PbZrO3 (Pbam), interstitial N by DFT-r2SCAN (remark: the guest may have taken a host atom's site) -> nearest-neighbour distance d_NN of N (neighbour: Zr), charge -3 2.08 Å